We ran ωB97X-D3(BJ) on the transition state of the gas-phase ligand exchange NbBr5 + Al(C2H5)3 → Nb(C2H5)Br4 + Al(C2H5)2Br (singlet path, step 2 of 2) and found that its d(Al–Br) for the bond formed by the reaction is 2.33 Å and its Al–Br Mayer BO (bond made in the reaction) is 0.79.